With MACE-MPA-0 (machine-learned potential), we obtain for the v(Br)[0] defect (4-fold site) in Sc2PBr3 (P4/mmm) (24-atom supercell, referenced to the pure elements) a defect formation enthalpy ΔHf of 2.93 eV.
Calculations on the v(Te)[0] defect in a sheet of GaTe (supercell of 36 atoms, under tellurium-rich conditions) with PET-OMat-S (machine-learned potential) yield a defect formation enthalpy ΔHf of 2.43 eV.
With MACE-MPA-0 (machine-learned potential), we obtain for the C(i)[0] defect in ZnAg3 (P63/mmc) (supercell of 24 atoms, under zinc-rich conditions) a defect formation enthalpy ΔHf of 3.59 eV.
With GGA-PBE, we obtain for the v(Na)[0] defect (next to 4 Al, 1 Ge, 4 Na and 4 Si) in Na2Al2SiGe (P4mm) (24-atom supercell, referenced to the pure elements) a defect formation enthalpy ΔHf of 0.84 eV.
Calculations on the v(Si)[0] defect (site 1 of 2) in YSi2TaO8 (I-4m2) (36-atom supercell, referenced to the pure elements) with GGA-PBE (remark: doubtful: it includes the strain energy of another functional's geometry) yield a defect formation enthalpy ΔHf of 10.42 eV.
With r2SCAN+D3(BJ), we obtain for the H(i)[0] defect in cubic In2O3 (supercell of 40 atoms, under indium-rich conditions) (remark: doubtful: it includes the strain energy of another functional's geometry) a defect formation enthalpy ΔHf of 0.60 eV.
With MACE-MPA-0 (machine-learned potential), we obtain for the Hf(Ti)[0] defect in HfZrTiN3 (I4mm) (30-atom supercell, referenced to the pure elements) a defect formation enthalpy ΔHf of -0.33 eV.
With PET-OMat-S (machine-learned potential), we obtain for the Sn(Pt)[0] defect in SnPtSSe3 (P3m1) (24-atom supercell, referenced to the pure elements) (remark: doubtful: it includes the strain energy of another functional's geometry) a defect formation enthalpy ΔHf of 0.52 eV.
With revPBE+D3, we obtain for a neutral S vacancy (site 2 of 3) in 6H-ZnS (P63mc) (36-atom cell, Zn-rich) (remark: doubtful: it includes the strain energy of another functional's geometry) a defect formation enthalpy ΔHf of 2.29 eV.
With GGA-PBE, we obtain for a neutral Se vacancy (next to 3 Cd and 1 Zn) in Cd3Zn3S4Se2 (P3m1) (36-atom cell, from the pure elements) a defect formation enthalpy ΔHf of 1.84 eV.
With PBE+D3(BJ), we obtain for the v(S)[0] defect in Mo4SSe4Te3 (P3m1) (48-atom supercell, referenced to the pure elements) a defect formation enthalpy ΔHf of 3.72 eV.
With SevenNet-l3i5 (machine-learned potential), we obtain for the Li(i)[0] defect in Li2IrReO6 (R3) (40-atom supercell, referenced to the pure elements) a defect formation enthalpy ΔHf of -1.76 eV.
With MACE-MPA-0 (machine-learned potential), we obtain for the v(Ge)[0] defect (site 2 of 2) in Ge2STe (Cm) (36-atom supercell under -2% (100) biaxial strain ({0001} of the parent hexagonal lattice), pure-element chemical potentials) (remark: doubtful: it relaxed to a cell whose proportions differ from the given one's by over 8%) a defect formation enthalpy ΔHf of -0.04 eV.
Calculations on the v(As)[0] defect in ZrAs (Fm-3m) (supercell of 32 atoms, under zirconium-rich conditions) with SevenNet-0 (machine-learned potential) yield a defect formation enthalpy ΔHf of 0.70 eV.
With r2SCAN+D3(BJ)-ATM, we obtain for the v(Mo)[0] defect (next to 4 S and 2 Se) in Mo2S3Se (Pm) (36-atom supercell, referenced to the pure elements) a defect formation enthalpy ΔHf of 6.99 eV.
With GGA-PBEsol, we obtain for the C(i)[0] defect in rutile IrO2 (supercell of 24 atoms, under iridium-rich conditions) (remark: doubtful: it includes the strain energy of another functional's geometry) a defect formation enthalpy ΔHf of 3.55 eV.
Calculations on neutral antisite vanadium on the Hf sublattice (site 2 of 2) in Hf2TiVO8 (P1) (36-atom supercell, referenced to the pure elements) with r²SCAN (remark: doubtful) yield a defect formation enthalpy ΔHf of 3.02 eV.
With r²SCAN, we obtain for the W(Cr)[0] defect in WCr2P3 (P-6m2) (24-atom supercell, referenced to the pure elements) (remark: doubtful: it includes the strain energy of another functional's geometry) a defect formation enthalpy ΔHf of 0.29 eV.
Calculations on the v(Se)[0] defect (next to 2 Bi and 4 Sb) in a sheet of BiSb3Se3Te3 (20-atom supercell, referenced to the pure elements) with PBEsol+D3(BJ) yield a defect formation enthalpy ΔHf of 2.24 eV.
Calculations on the v(Sn)[0] defect in ZrSnTe (P4/nmm) (24-atom supercell, referenced to the pure elements) with GGA-PBE yield a defect formation enthalpy ΔHf of 0.91 eV.
Calculations on a neutral Al vacancy in ScInAlN3 (P3m1) (24-atom cell, from the pure elements) with rSCAN (remark: doubtful: it includes the strain energy of another functional's geometry) yield a defect formation enthalpy ΔHf of 7.71 eV.
Calculations on the v(Si)[0] defect in Ge5Si (P3m1) (supercell of 24 atoms, under germanium-rich conditions) with vdW-DF (remark: doubtful: it includes the strain energy of another functional's geometry) yield a defect formation enthalpy ΔHf of 1.38 eV.
With PBE+D3(BJ), we obtain for a neutral Te-on-Zn antisite (site 3 of 3) in HgZnTe2 (P3m1) (36-atom cell, from the pure elements) (remark: doubtful: it includes the strain energy of another functional's geometry) a defect formation enthalpy ΔHf of 1.86 eV.
Calculations on the v(Ga)[0] defect (next to 2 As and 2 P) in Ga2AlP2As (Cm) (36-atom supercell, referenced to the pure elements) with GGA-PBEsol yield a defect formation enthalpy ΔHf of 3.93 eV.